| crystal | symmetry | system | method | remark | result |
|---|---|---|---|---|---|
| Lu4Te3O4 | C2/m | - | mBJ | doubtful | direction-averaged hole mass mh (harmonic mean) 0.054 m₀ |
| Heusler TiCu₂Al | - | W_Cu center, 1 out of 16 | HISS | - | DOS within ~0.4 eV of EF 0.288 states/eV per atom |
| BeH2O2 | P212121 | - | HISS | - | calculated largest gap near EF 8.559 eV; calculated ε(lowest unoccupied) − ε(highest occupied) 8.559 eV |
| Sc₂CF₂ | R-3m, rhombohedral | ultrathin sheet, 1-layer | rev-vdW-DF2 | - | conduction band minimum below the vacuum level 4.16 eV |
| BaTiS₄ | C2/c, monoclinic | (110)-oriented surface, 12.7 Å thick | HSE12 | - | calculated minimum direct band gap 2.691 eV |
| CdGa₄Bi₄S | R3m, rhombohedral | (010)-oriented surface, 4.4 Å thick | HSE06 | doubtful: it includes the strain energy of another functional's geometry | surface energy per unit area 0.26 J/m^2 |
| BaSO₄ | Pnma, orthorhombic | (100)-oriented surface, 8.8 Å thick | MACE-MPA-0 (machine-learned potential) | - | surface energy per unit area 0.55 J/m^2 |
| ordered In₀.₂₅Ga₀.₅Al₀.₂₅As | Amm2, orthorhombic | Be_Al center, 1 out of 4 | r2SCAN+D3(BJ) | - | substitutional energy 1.26 eV |